First-principles data

With TASK, we obtain for Ti₃S₅Se in Cm, #8 (on the lattice of Hf3S5Se) a theoretical band gap of 0.75 eV.